Simulation summary

We ran DFT (r2SCAN) on Hf2N (P-3m1) and found that its SC gap is 0.41 meV, its superconducting gap spread is 54 %, its London length λL is 59 nm, its ξ is 130 nm, its phonon-enhanced Sommerfeld coefficient is 7.8 mJ/(K² mol of formula units) and its total DOS at the Fermi level (both spins) is 0.69 per eV per atom.

We ran DFT (r2SCAN) on BaMg6Ag4 (P-6m2) and found that its SC gap is 0.075 meV, its London length λL is 52 nm, its ξ is 1000 nm, its phonon-enhanced Sommerfeld coefficient is 24 mJ/(K² mol of formula units), its total DOS at the Fermi level (both spins) is 0.64 per eV per atom and its ħω_p is 4.6 eV.